Calculated properties

Q: What does AM05 give for Ba3 Sr5 (I4/mmm, #139) (remark: doubtful: it relaxed to a cell whose proportions differ from the given one's by over 8%)?
A: The ΔH_mix from the Fm-3m end members Sr and Ba is -1.060 meV atom⁻¹.